{"compound": "SnZrSe4", "space_group": "P-3m1", "system": "temperature: 600, bands: hse06, carriers: electrons, doping: 19", "method": "r²SCAN's bands fitted to HSE06's (with spin-orbit coupling)", "HSE06 band gap of the underlying bands, including spin–orbit coupling [eV]": 0.93}